First-principles data

Formula & Space group & Case & Functional & Remark & A_iso(¹⁰¹Ru) [MHz] & Dipolar hyperfine coupling T of ruthenium-101 (A∥ = a_iso + 2T) [MHz] \\
\hline
C & Fd-3m & Ru on C's site, charge +1, spin 1/2, about D2d symmetry, nucleus: Ru with 12 C at 1.82 to 2.58 Å, part of the defect and with the most spin & r²SCAN on HSE06 geometries & transition-metal guests' couplings missed their lab check; not a gapped ground state in this method; the orbital term is left out, and may be large & 12.0 & -17.5 \\
wurtzite AlN & P6₃mc & Ru-for-Al substitution, charge +2, spin 1/2, about Cs symmetry, nucleus: Ru with 4 N at 1.86 to 1.96 Å, part of the defect and with the most spin & r²SCAN on HSE06 geometries & transition-metal guests' couplings missed their lab check; the orbital term is left out, and may be large & 53.7 & -26.3 \\
4H-SiC & - & Ru interstitial, 4H polytype, charge -1, spin 1/2, about C1 symmetry, nucleus: Ru with 4 C at 2.00 to 2.17 Å and 6 Si at 2.16 to 2.48 Å, part of the defect and with the most spin & DD-PBE0 on HSE06 geometries & transition-metal guests' couplings missed their lab check; the orbital term is left out, and may be large & 34.7 & -15.9 \\
tetragonal TiSrO₃ & I4/mcm & Ru-for-Ti substitution, charge 0, spin 1, about C1 symmetry, nucleus: Ru with 6 O at 1.90 to 2.01 Å, part of the defect and with the most spin & DD-PBE0 on HSE06 geometries & transition-metal guests' couplings missed their lab check; some of the distortion may be the host's own; the orbital term is left out, and may be large & 68.9 & -17.2 \\